{"formula": "Cu", "sg": "Fm3̄m", "case": "Os_Cu at the ESF on the (111) plane", "xc": "PBEsol on r2SCAN geometries", "remark": "not checked against measurements", "segregation energy at the site closest to the fault plane (negative = bound) [eV]": 0.036, "E_seg at the most stable site near the fault, negative for binding [eV]": 0.015}
{"formula": "reaction BC* → B* + C* on Al/Rh-terminated RhAl(110)", "xc": "harmonic transition-state theory on r2SCAN+rVV10//rev-vdW-DF2", "remark": "the same calculation in rev-vdW-DF2 missed its lab check on barriers", "log10(kf/s⁻¹) at 200 °C": -2.8, "log10(kf/s⁻¹) at 300 °C": 0.0, "log10(kf/s⁻¹) at 400 °C": 2.0, "log10 of the reverse rate constant in s⁻¹ at 300 °C, per site at unit coverages": 6.3}